We ran PET-OMat-S (machine-learned potential) on a Cd-for-In substitution (site 2 of 3) in In5 Mg1 Zr2 (Pbam) (1-in-20 replacement) and found that its substitution energy is -0.11 eV.

When a neutral vacancy on the In sublattice in In3 Sb3 Sc10 (P$\bar{6}$2m) (32-atom host supercell) is calculated with r2SCAN, the near-Fermi-level density of states (DOS, window half-width ≈ 0.4 eV) is 0.819 states/eV per atom.